formula	space group	case	theory	result
SrCa2Pd2	P4/mbm	neutral Ca vacancy, 30-atom cell, from the pure elements	r2SCAN+D3(BJ)	formation energy E_f 2.4 eV
AgPt3	R-3m, #166	-	HSE06	density of states within about 0.2 eV of the Fermi energy 0.752 states/eV per atom; Fermi velocity averaged over the Fermi surface 5.839 10⁵ m/s
SnFe3	P63/mmc, #194	Si_Sn, on 1 of 6 sublattice sites	PBEsol+DMFT	maximum long-time d-shell magnetic moment in the paramagnetic phase 1.636 μ_B; maximum short-time (τ = 0) d-shell moment 2.240 μ_B
Al2Pd4YLa	P-6m2, #187	-	PBEsol	density of states within about 0.4 eV of the Fermi energy 0.541 states/eV per atom
Pb5HgTe6	C2/m	-	HSE06	theoretical ε(lowest unoccupied) − ε(highest occupied) 0.000 eV
Al2Cu2STe3	C2, #5	Sb_S, on 1 of 4 sublattice sites	r²SCAN	cell parameter a 13.14 Å; b-axis length 5.883 Å; cell length c 5.880 Å; avg. dopant–NN distance (4 neighbors) 2.558 Å; volumetric strain based on volume per atom 2.419 %
NiTa2S6	-	neutral S vacancy (next to 1 Ni) in a sheet, 27-atom cell	PBEsol	density of states within about 0.4 eV of the Fermi energy 0.311 states/eV per atom; electron spin polarization in an energy window around EF 0.66 %; max. atomic spin moment ms 0.160 μ_B
ZrMg14Ca	P4/mmm, #123	Zr_Mg (q = 0) (site 1 of 5), cell size N_atoms = 32	HSE06	density of states within about 0.4 eV of the Fermi energy 0.493 states/eV per atom